[PBEsol+DMFT] (110)-oriented Mg1 Nb1 Zn2 surface in P4/mmm, 4.1 Å thick film: computed band gap = 0.00 eV